perovskite SrTiO3 with 6 Nd for Sr and 6 Al for Ti in 8 formula units, one quasi-random cell, stress-free / r2SCAN+rVV10 (remark: not checked against measurements) / energy relative to 0.25 perovskite SrTiO3 + 0.75 perovskite NdAlO3 73.1 meV per formula unit